{"formula": "Hg2WO4", "sg": "P2/c", "xc": "r2SCAN meta-GGA", "magnetic moment [μB per atom]": 0.00}
{"formula": "Na3TmTl4 intermetallic", "sg": "Im-3m, cubic", "xc": "PBEsol, Reuss's bound at 300 K", "Reuss bulk modulus at 300 K by PBEsol [GPa]": 30.9}
{"formula": "Zr2SeS2", "sg": "Cc, monoclinic", "xc": "r2SCAN meta-GGA", "density [g/cm³]": 5.12, "energy above competing phases [meV/atom]": 37, "cohesive energy [eV/atom]": 5.70, "states at Fermi level [per eV per atom]": 0.45}
{"formula": "Au2SO4", "sg": "Ccce, orthorhombic", "xc": "r2SCAN+D4", "formation energy [eV per atom]": -0.67}
{"formula": "BiC2O3", "sg": "C2/m", "xc": "r2SCAN+rVV10", "volume [Å³ per atom]": 13.5}
{"formula": "GaVO4", "sg": "I41md", "xc": "r2SCAN, of the electrons alone", "refractive index": 2.810, "birefringence": 0.002}
{"formula": "Zr4RuRh intermetallic", "sg": "I422, tetragonal", "xc": "r2SCAN meta-GGA", "volume [Å³ per atom]": 20.2}
{"formula": "PmTeCl", "sg": "P4/nmm", "xc": "r2SCAN+rVV10", "formation energy [eV per atom]": -2.21}
{"formula": "Li3WO4", "sg": "P-1", "xc": "r2SCAN meta-GGA", "formation energy [eV per atom]": -2.30}
{"formula": "NaTbTl4Pb2 intermetallic", "sg": "I4/mmm, tetragonal", "xc": "DFT (PBEsol)", "density [g/cm³]": 10.94, "states at Fermi level [per eV per atom]": 0.44}
{"formula": "La4AsO4I", "sg": "P4/mmm, tetragonal", "xc": "r2SCAN+rVV10", "formation energy [eV per atom]": -3.14}
{"formula": "Bi2SnSe4", "sg": "R3m", "xc": "r2SCAN with spin-orbit coupling", "spin splitting at the valence edge in r2SCAN [meV]": 25, "spin splitting at the conduction edge in r2SCAN [meV]": 25, "Rashba coefficient of the conduction edge in r2SCAN [eV Å]": 0.11, "share of the conduction edge's spins on one axis in r2SCAN [%]": 50, "overall share of the conduction edge's spins on one axis in r2SCAN [%]": 50}